crystal  symmetry  system  functional  remark  result
CsK2Br3  P-3m1  -  WC  -  mean electron mass 0.37 m_e
LiCu2N2  I4/mmm  -  r2SCAN meta-GGA  -  density 5.730 g/cm³; mean distance to the nearest neighbour 1.921 Å; lattice constant a 3.417 Å; lattice constant c 8.046 Å; mean distance from the N site to its 5 nearest neighbours 2.003 Å
CsRbBr2F2  I4mm  -  B3LYP+SOC  -  calculated smallest direct gap 3.801 eV; shear modulus (Hill average) 5.29 GPa; Young's modulus (Hill average) 14.22 GPa; elastic constant C11 24.56 GPa; elastic constant C12 8.65 GPa; elastic constant C13 10.10 GPa
Sn3Ge4S3Se4  R3m  -  DFT (PBEsol)  -  energy of formation -0.3 eV/atom
Rb2K3NaO2Te  Pmm2  -  SevenNet-0 (machine-learned potential)  -  shear modulus (Hill average) 8.57 GPa; Young's modulus (Hill average) 22.24 GPa; Poisson's ratio (Hill average) 0.297; longitudinal speed of sound in a polycrystal 3.403 km/s; transverse speed of sound in a polycrystal 1.827 km/s; elastic Debye temperature 187.8 K
Ti3SSe3Te2  P3m1  -  r2SCAN+D3(BJ)  without LO-TO splitting  top optical phonon 343 cm-1
In3AsS3  Cm  +3% strain applied along the [001] axis  AM05  -  volume 29 Å³/atom
VMoSi2  Pmm2  -  DFT (PBEsol)  -  phonon-limited resistivity at 300 K 20 μΩ cm
Pd3Se2  R32  -  HSE06 hybrid DFT  doubtful: it includes the strain energy of another functional's geometry  energy of formation -0.4 eV/atom
CuHf2As3  P-4m2  with the lattice vectors of CuHf2Sb3  WC  -  density of states within about 0.2 eV of the Fermi level 0.445 states/eV per atom
ordered Sn0.25Si0.75O2  C2/m  -  r2SCAN meta-GGA  -  volume 9 Å³/atom
RbNaI2O6  Pm  -  DFT (PBEsol)  without LO-TO splitting  top optical phonon 768 cm-1